First-principles data

## C (Fd-3m), Be on C's site next to Be on C's site, charge 0, spin 1, about C3v symmetry, nucleus: Be with 6 C at 1.60 to 2.04 Å and 1 Be at 1.86 Å, part of the defect, 3.12 Å from the atom with the most spin
PBEsol on HSE06 geometries results
A_iso(⁹Be): 0.66 MHz
axial component b of the beryllium-9 hyperfine tensor (A∥ = A_iso + 2b): 0.54 MHz
e²qQ/h (⁹Be): 2.26 MHz
integrated spin magnetization in the atom's Voronoi volume: 0.054 electrons

## wurtzite GaN (P63mc), Be on Ga's site next to Fe on Ga's site, charge -1, spin 5/2, about C1 symmetry, nucleus: Be with 4 N at 1.82 to 1.84 Å, part of the defect, 3.13 Å from the atom with the most spin
hybrid DFT (HSE06) results
A_iso(⁹Be): -0.46 MHz
axial component b of the beryllium-9 hyperfine tensor (A∥ = A_iso + 2b): -0.35 MHz
e²qQ/h (⁹Be): -0.06 MHz
integrated spin magnetization in the atom's Voronoi volume: 0.011 electrons
N_s↑ − N_s↓ in the atom's PAW sphere: 0.001 electrons
p-projected spin magnetization within the atom's PAW sphere: 0.004 electrons

## zincblende GaAs (F-43m), Be incorporated on the Ga sublattice next to an As vacancy defect (Be_Ga–Vac_As), charge -1, spin 1/2, about Cs symmetry, nucleus: Be with 3 As at 2.20 to 2.21 Å, part of the defect, 4.31 Å from the atom with the most spin
PBEsol on HSE06 geometries results
remark: this charge is never the stable one
A_iso(⁹Be): -0.11 MHz
axial component b of the beryllium-9 hyperfine tensor (A∥ = A_iso + 2b): -0.08 MHz
e²qQ/h (⁹Be): 1.60 MHz
integrated spin magnetization in the atom's Voronoi volume: 0.003 electrons